- MgZnO2 in Pmc21, interstitial H, an ordered alloy: r2SCAN Bader charge of the H atom in charge state +1 0.53 e, Bader charge of the H atom in charge state -1 -0.65 e